DFT results

| Formula | Symmetry | Theory | Remark | Electronic density of states near the Fermi level (within about 0.4 eV) [states/eV per atom] | Near-EF spin polarization [%] | Largest on-site spin moment [μ_B] |
|---|---|---|---|---|---|---|
| FeCoTi4O8 | F-43m, #216 | DFT (PBEsol) | doubtful | 0.918 | -21.93 | 3.073 |